{"compound": "monoclinic HfO₂", "space_group": "P2₁/c", "system": "complex of a Cu interstitial defect and an Y substitutional on Hf (Cuᵢ–Y_Hf), charge +1, spin 1/2, about C1 symmetry, nucleus: O with 1 Cu at 1.92 Å and 3 Hf at 2.14 to 2.21 Å, 1.92 Å from the atom with the most spin", "method": "DD-PBE0 on HSE06 geometries", "isotropic ¹⁷O hyperfine coupling a [MHz]": -39.8, "axial ¹⁷O hyperfine coupling b (A∥ = a + 2b) [MHz]": -16.8, "quadrupole coupling eQVzz/h of ¹⁷O [MHz]": -3.26, "net spin on the atom (in its Voronoi cell) [electrons]": 0.093}